Relaxed structures from a DFT study of one Cr atom on free-standing monolayer 1H-MoS2 with two S vacancies, one in each face and as close as they can be, at 2% biaxial tension

They can include metastable forms and reference structures, such as a clean host or a free molecule. Learned potentials proposed many of the starting structures, and made any amorphous part.

A slab (CrMo27S52, net moment 2 μB), relaxed in r2SCAN+rVV10:
80
Lattice="14.5613 8.407 0 -14.5613 8.407 0 0 0 17" pbc="T T F"
S 1.547 2.693 6.726
S -1.605 2.801 6.671
S 4.816 2.791 6.732
S -6.493 5.616 6.72
S -3.253 5.613 6.712
S -0.013 5.594 6.719
S 3.208 5.568 6.73
S 6.457 5.6 6.73
S 9.713 5.618 6.723
S -11.455 8.412 6.722
S -8.139 8.418 6.728
S -4.876 8.423 6.726
S -1.636 8.414 6.721
S 1.605 8.401 6.723
S 4.842 8.395 6.726
S 8.094 8.411 6.721
S 11.369 8.408 6.689
S -6.491 11.217 6.73
S -3.234 11.235 6.724
S -0.015 11.217 6.714
S 3.221 11.209 6.714
S 6.455 11.207 6.719
S 9.692 11.212 6.708
S 1.606 14.049 6.678
S 4.83 14.021 6.719
S -1.587 14.082 6.701
Mo -1.554 0.954 8.165
Mo -3.247 3.732 8.234
Mo -0.024 3.702 8.245
Mo 11.358 6.57 8.24
Mo 9.726 9.353 8.244
Mo 1.599 12.157 8.24
Mo 0.059 15.034 8.189
Mo 3.189 14.957 8.247
Mo 3.191 3.69 8.266
Mo 6.446 3.733 8.266
Mo -8.118 6.546 8.257
Mo -4.869 6.546 8.255
Mo -1.634 6.536 8.252
Mo 1.599 6.526 8.258
Mo 4.831 6.523 8.263
Mo 8.09 6.544 8.258
Mo -13.109 9.233 8.266
Mo -9.774 9.34 8.265
Mo -6.503 9.347 8.263
Mo -0.013 9.346 8.254
Mo 3.222 9.342 8.256
Mo 6.467 9.338 8.257
Mo -3.248 9.359 8.259
Mo 4.833 12.147 8.252
Mo 8.075 12.147 8.251
Mo -4.858 12.159 8.259
Mo -1.604 12.179 8.25
S -1.611 2.73 9.762
S 1.531 2.688 9.79
S -4.857 2.806 9.776
S 4.816 2.791 9.8
S -6.49 5.61 9.788
S -3.248 5.595 9.783
S -0.02 5.584 9.783
S 3.204 5.573 9.795
S 6.461 5.606 9.796
S 9.728 5.628 9.782
S -11.462 8.4 9.795
S -8.137 8.412 9.795
S -4.872 8.418 9.792
S -1.632 8.41 9.789
S 1.603 8.404 9.79
S 4.841 8.401 9.792
S 8.106 8.416 9.787
S 11.451 8.442 9.763
S -6.485 11.217 9.796
S -3.227 11.241 9.789
S -0.008 11.225 9.781
S 3.212 11.22 9.786
S 6.456 11.212 9.788
S 4.821 14.02 9.785
S -1.531 14.132 9.769
S 1.56 14.071 9.773
Cr 14.207 8.271 10.329

A slab (CrMo27S52, net moment 2 μB), relaxed in r2SCAN+rVV10:
80
Lattice="14.5613 8.407 0 -14.5613 8.407 0 0 0 17" pbc="T T F"
S -1.547 2.688 6.724
S -4.815 2.781 6.73
S 1.601 2.782 6.675
S -9.713 5.608 6.722
S -6.459 5.59 6.728
S -3.21 5.56 6.727
S 0.012 5.583 6.718
S 3.251 5.6 6.711
S 6.492 5.603 6.719
S -11.386 8.401 6.697
S -8.101 8.4 6.722
S -4.846 8.384 6.724
S -1.607 8.389 6.719
S 1.636 8.401 6.718
S 4.877 8.41 6.724
S 8.142 8.407 6.727
S 11.463 8.404 6.723
S -9.696 11.199 6.71
S -6.459 11.195 6.718
S -3.225 11.196 6.71
S 0.015 11.202 6.709
S 3.236 11.22 6.721
S 6.491 11.205 6.728
S -4.831 14.011 6.716
S -1.613 14.03 6.669
S 1.598 14.061 6.693
Mo 1.531 0.946 8.182
Mo 0.023 3.693 8.246
Mo 3.244 3.721 8.236
Mo -11.359 6.559 8.24
Mo -9.733 9.341 8.247
Mo -4.835 12.136 8.249
Mo -1.601 12.142 8.234
Mo 1.606 12.163 8.246
Mo -3.188 14.946 8.242
Mo -0.051 15.005 8.171
Mo -1.437 0.835 8.266
Mo -6.446 3.722 8.265
Mo -3.192 3.683 8.264
Mo -8.092 6.533 8.257
Mo -4.834 6.513 8.261
Mo -1.6 6.515 8.256
Mo 1.634 6.525 8.25
Mo 4.869 6.533 8.253
Mo 8.118 6.534 8.255
Mo -6.471 9.327 8.256
Mo -3.225 9.329 8.253
Mo 0.013 9.333 8.25
Mo 3.249 9.346 8.257
Mo 6.505 9.336 8.261
Mo 9.778 9.33 8.263
Mo -8.078 12.135 8.25
Mo 4.858 12.147 8.257
S -1.533 2.687 9.792
S 1.609 2.726 9.77
S -4.816 2.78 9.798
S -9.729 5.616 9.781
S -6.462 5.595 9.795
S -3.206 5.565 9.793
S 0.018 5.576 9.783
S 3.248 5.585 9.783
S 6.49 5.599 9.787
S -11.458 8.431 9.768
S -8.11 8.404 9.787
S -4.844 8.391 9.79
S -1.605 8.393 9.787
S 1.632 8.399 9.787
S 4.873 8.405 9.79
S 8.14 8.401 9.792
S 11.47 8.391 9.789
S -9.707 11.202 9.777
S -6.458 11.201 9.786
S -3.213 11.208 9.782
S 0.006 11.211 9.776
S 3.228 11.227 9.787
S 6.485 11.205 9.795
S -4.82 14.01 9.781
S -1.557 14.058 9.763
S 1.531 14.115 9.763
Cr 0.33 16.599 10.33

A slab (CrMo27S52), relaxed in r2SCAN+rVV10:
80
Lattice="14.5613 8.407 0 -14.5613 8.407 0 0 0 17" pbc="T T F"
S 1.565 2.697 6.724
S -4.848 2.804 6.71
S -1.585 2.798 6.672
S 4.833 2.791 6.731
S -9.713 5.615 6.717
S -6.474 5.615 6.72
S -3.235 5.612 6.711
S 0.006 5.596 6.717
S 3.228 5.57 6.728
S 6.477 5.6 6.729
S 9.731 5.619 6.722
S -11.444 8.414 6.724
S -8.124 8.418 6.728
S -4.86 8.422 6.725
S -1.618 8.413 6.719
S 1.625 8.4 6.72
S 4.863 8.395 6.725
S 8.118 8.412 6.722
S 11.401 8.412 6.695
S -6.473 11.216 6.729
S -3.219 11.232 6.722
S 0.003 11.214 6.709
S 3.243 11.207 6.711
S 6.476 11.207 6.719
S 1.63 14.042 6.671
S -1.577 14.074 6.694
Mo -1.518 0.96 8.176
Mo -3.227 3.733 8.236
Mo -0.006 3.705 8.245
Mo 11.378 6.569 8.239
Mo 9.75 9.353 8.246
Mo 4.853 12.147 8.25
Mo -1.587 12.175 8.246
Mo 1.619 12.153 8.235
Mo 0.071 15.02 8.175
Mo 3.205 14.957 8.244
Mo 1.457 0.842 8.266
Mo -6.466 3.74 8.251
Mo 3.209 3.692 8.264
Mo 6.464 3.733 8.266
Mo -8.101 6.546 8.256
Mo -4.852 6.545 8.254
Mo -1.616 6.537 8.25
Mo 1.618 6.527 8.256
Mo 4.851 6.523 8.262
Mo 8.11 6.544 8.258
Mo -9.76 9.341 8.264
Mo -6.487 9.347 8.262
Mo 0.005 9.345 8.251
Mo 3.242 9.341 8.254
Mo 6.488 9.338 8.257
Mo -3.231 9.358 8.257
Mo -4.84 12.159 8.257
S -1.591 2.738 9.767
S 1.549 2.696 9.791
S -4.837 2.806 9.777
S 4.833 2.791 9.799
S -9.724 5.613 9.782
S -6.473 5.61 9.788
S -3.23 5.596 9.783
S -0.001 5.587 9.783
S 3.224 5.575 9.794
S 6.48 5.606 9.795
S 9.748 5.628 9.781
S -11.453 8.402 9.791
S -8.122 8.412 9.793
S -4.855 8.417 9.79
S -1.614 8.41 9.787
S 1.622 8.404 9.788
S 4.861 8.401 9.79
S 8.128 8.415 9.787
S 11.477 8.441 9.765
S -6.467 11.217 9.795
S -3.21 11.239 9.787
S 0.011 11.223 9.777
S 3.231 11.22 9.783
S 6.475 11.212 9.787
S -1.512 14.127 9.764
S 1.574 14.068 9.765
Cr 14.239 8.221 10.329

A slab (CrMo27S52, net moment 4 μB), relaxed in r2SCAN+rVV10:
80
Lattice="14.5613 8.407 0 -14.5613 8.407 0 0 0 17" pbc="T T F"
S -11.08 8.296 6.847
S 11.075 8.296 6.846
S -0.001 5.731 6.894
S -1.551 2.668 6.993
S 1.548 2.666 6.994
S -6.429 5.587 6.964
S -3.209 5.562 6.969
S 3.206 5.562 6.969
S 6.426 5.586 6.964
S -7.971 8.373 6.951
S -4.789 8.403 6.962
S 4.786 8.402 6.962
S 7.967 8.373 6.951
S -1.61 8.454 6.964
S 1.607 8.453 6.964
S -9.688 11.185 6.969
S -6.463 11.191 6.963
S 6.461 11.19 6.963
S 9.685 11.185 6.969
S -3.208 11.265 6.967
S -0.001 11.282 6.968
S 3.206 11.264 6.967
S -4.909 13.972 6.963
S 4.907 13.972 6.962
S -1.556 14.175 6.993
S 1.557 14.171 6.991
Cr -0.002 1.64 8.5
Mo -3.235 3.689 8.5
Mo 3.233 3.688 8.501
Mo -0.001 4.012 8.501
Mo -11.248 6.53 8.5
Mo -8.03 6.517 8.501
Mo -4.807 6.526 8.501
Mo 4.804 6.525 8.501
Mo 8.028 6.516 8.5
Mo 11.245 6.532 8.5
Mo -1.607 6.574 8.501
Mo 1.605 6.573 8.501
Mo -12.442 9.157 8.5
Mo 12.436 9.161 8.5
Mo -9.556 9.301 8.5
Mo -6.402 9.32 8.501
Mo 6.398 9.32 8.501
Mo 9.552 9.301 8.5
Mo -3.206 9.383 8.501
Mo -0.001 9.397 8.501
Mo 3.203 9.382 8.501
Mo -8.092 12.126 8.501
Mo -4.865 12.132 8.501
Mo 4.863 12.132 8.501
Mo 8.089 12.126 8.5
Mo -1.598 12.233 8.501
Mo 1.596 12.232 8.5
Mo 0.005 15.224 8.5
S -1.551 2.667 10.008
S 1.548 2.665 10.007
S -6.429 5.586 10.037
S -3.209 5.562 10.032
S 3.206 5.561 10.032
S 6.426 5.586 10.037
S -7.971 8.373 10.05
S -4.789 8.403 10.039
S 4.786 8.402 10.039
S 7.968 8.373 10.05
S -1.61 8.453 10.038
S 1.607 8.453 10.038
S -9.688 11.185 10.032
S -6.463 11.191 10.038
S 6.461 11.19 10.038
S 9.685 11.185 10.032
S -3.208 11.265 10.034
S -0.001 11.282 10.033
S 3.206 11.264 10.035
S -4.909 13.972 10.038
S 4.906 13.972 10.038
S -1.556 14.175 10.008
S 1.557 14.172 10.01
S -0.001 5.731 10.107
S -11.08 8.296 10.154
S 11.076 8.296 10.154

A slab (CrMo27S52, net moment 2 μB), relaxed in r2SCAN+rVV10:
80
Lattice="14.5613 8.407 0 -14.5613 8.407 0 0 0 17" pbc="T T F"
S 1.565 2.698 6.724
S -4.849 2.804 6.711
S -1.585 2.797 6.673
S 4.834 2.791 6.732
S -9.713 5.615 6.719
S -6.474 5.615 6.722
S -3.235 5.612 6.712
S 0.006 5.596 6.719
S 3.228 5.57 6.729
S 6.477 5.601 6.731
S 9.731 5.619 6.724
S -11.443 8.414 6.724
S -8.124 8.418 6.729
S -4.86 8.422 6.727
S -1.618 8.413 6.72
S 1.625 8.4 6.721
S 4.863 8.395 6.727
S 8.118 8.412 6.723
S 11.4 8.412 6.696
S -6.473 11.216 6.731
S -3.219 11.232 6.723
S 0.003 11.214 6.711
S 3.242 11.207 6.712
S 6.476 11.207 6.72
S 1.63 14.043 6.673
S -1.578 14.074 6.696
Mo -1.518 0.959 8.177
Mo -3.227 3.733 8.237
Mo -0.006 3.705 8.246
Mo 11.378 6.569 8.241
Mo 9.75 9.353 8.248
Mo -1.587 12.174 8.248
Mo 1.619 12.153 8.237
Mo 0.07 15.019 8.176
Mo 3.205 14.957 8.245
Mo 1.458 0.843 8.266
Mo -6.466 3.74 8.253
Mo 3.209 3.693 8.265
Mo 6.464 3.733 8.267
Mo -8.101 6.546 8.257
Mo -4.851 6.545 8.256
Mo -1.616 6.537 8.251
Mo 1.618 6.527 8.257
Mo 4.851 6.524 8.263
Mo 8.109 6.544 8.259
Mo -9.759 9.341 8.265
Mo -6.487 9.347 8.263
Mo 0.005 9.345 8.252
Mo 3.242 9.341 8.256
Mo 6.488 9.338 8.259
Mo -3.231 9.357 8.259
Mo 4.853 12.147 8.251
Mo -4.84 12.159 8.259
S -1.59 2.737 9.768
S 1.55 2.696 9.792
S -4.837 2.806 9.779
S 4.833 2.791 9.8
S -9.724 5.614 9.784
S -6.472 5.61 9.789
S -3.23 5.596 9.784
S -0.001 5.587 9.784
S 3.224 5.575 9.795
S 6.48 5.606 9.797
S 9.747 5.628 9.783
S -11.453 8.402 9.792
S -8.122 8.412 9.795
S -4.855 8.417 9.792
S -1.614 8.41 9.788
S 1.622 8.404 9.789
S 4.861 8.402 9.792
S 8.128 8.416 9.789
S 11.477 8.441 9.767
S -6.467 11.217 9.797
S -3.21 11.239 9.789
S 0.011 11.222 9.779
S 3.231 11.22 9.784
S 6.475 11.212 9.789
S -1.513 14.126 9.766
S 1.575 14.069 9.767
Cr -0.32 16.626 10.327
